Crystal	Symmetry	Theory	Result
NaGeI3	Cmc21	DFT (r2SCAN)	clamped-ion dielectric permittivity ε(∞) 5.70
RbSbP2S6	P2_1	DFT (r2SCAN)	clamped-ion dielectric permittivity ε(∞) 5.57
TlGa2VSe6	P1	DFT (r2SCAN)	clamped-ion dielectric permittivity ε(∞) 9.08
RbKSiF6	F-43m	DFT (r2SCAN)	clamped-ion dielectric permittivity ε(∞) 1.87; lowest optical phonon frequency 75 1/cm; highest zone-centre vibrational frequency including the LO shift 797 1/cm; dielectric factor 1/ε∞ − 1/ε0 in the Fröhlich coupling 0.342